Calculated properties

At the PBE0 level, Ga vacancy in beta-Ga2O3 (space group C2/m) (remark: v_Ga(+1) can rearrange into a lower defect; the host may rearrange around v_Ga(+1); v_Ga can rearrange into a lower defect) shows a transition level above valence band (+1/-1) of 1.92 eV. At the r2SCAN with HSE06 band edges level, a selenium monovacancy (V(Se)) in Cu2CdSnSe3S (space group Cm) (4b site (0.14, 0.25, 0.77), under growth conditions most favorable to the defect) (remark: further charges may be stable) shows a formation energy with Fermi level in mid gap of 1.08 eV.